First-principles data

## reaction Rh(EtCp)(cod)* → Rh(cod)* + (EtCp)* on Rh(111) precovered with 1.3 (EtCp) per nm², 1.57 nm² cell, cod: 1,5-cyclooctadiene
rev-vdW-DF2 results
remark: this method missed its lab check on clean surfaces' barriers; the path may rise further; any barrier to entering the layer is left out; only an estimate, as no saddle converged
transition-state energy referenced to the vapour-phase reactant: -0.36 eV

## reaction MoCp2Cl2* → Mo(cyclo[CCHCHCHCH])CpCl2* + H* on Mo(110) precovered with 3.4 C2H5 per nm², surface cell area 1.75 nm²
rev-vdW-DF2 results
remark: this method missed its lab check on clean surfaces' barriers; any barrier to entering the layer is left out; further bonds break past the saddle
transition-state energy referenced to the vapour-phase reactant: -2.34 eV